DFT results

| crystal | case | method | remark | gas-phase electronic contribution to ΔG‡ at 25 °C [kJ/mol] | continuum solvation component of the Gibbs free energy barrier at 25 °C [kJ/mol] | zero-point energy contribution to the Gibbs free energy of activation at 25 °C [kJ/mol] | thermal enthalpy term in the activation free energy at 25 °C [kJ/mol] | ΔG‡ − ΔH‡ at 25 °C (entropic term, −TΔS‡) [kJ/mol] |
|---|---|---|---|---|---|---|---|---|
| aqueous Si(OH)F$_2$-OSiH$_3$ + NH$_2$O⁻ reaction (Si–O cleavage, SiO$_2$ cluster model) | extra explicit waters: 3, etchant: 1 M, mechanism: associative | ωB97M-V/SMD//B3LYP-D4 | this method missed its lab check | 118.9 | -40.4 | -6.7 | -1.8 | 4.2 |
| aqueous cleavage of the Si-N bond of Si(NH2)-NH at a corner of the cage Si4(NH)6, whose other corners bear H (a cluster model of silicon nitride) by water | model with 3 extra explicit waters, reacting associatively in pure water | ωB97M-V/SMD//B3LYP-D4 | this method missed its lab check; ωB97M-V's Si-N barriers are far below those from measured etch rates | 39.4 | -13.4 | 5.9 | -0.6 | 46.7 |
| the aqueous cleavage of the Ti-O bond of Ti(OH)3-OTi(OH)3 (a cluster model of TiO2) by two HF | 3 further explicit waters, etchant at 1 mol/L, its parts already together, a path on which the metal first binds the new group | ωB97M-V/SMD//B3LYP-D4 | this method missed its lab check; the metal has fewer neighbors than in many solids, so may react far more easily than its film; the metal may hold too few waters; ωB97M-V's barriers on metals are below measured ones; forms with a further bridge, which can be much lower, were left out | 109.6 | -67.6 | -6.9 | -2.8 | 4.7 |
| HO$_2$⁻ oxidation of the germanium–hydrogen bond of GeH(GeH$_3$)$_2$-H, a cluster representing germanium, in aqueous medium | concerted oxidation with 6 additional explicit waters, etchant concentration 1 mol L⁻¹ | ωB97M-V/SMD//B3LYP-D4 | this method missed its lab check; probably too high, as this functional overestimates saddles with a long O-O bond; ωB97M-V's barriers for Ge and SiGe are far above those from measured etch rates | 90.5 | -2.0 | -5.0 | 5.3 | 42.6 |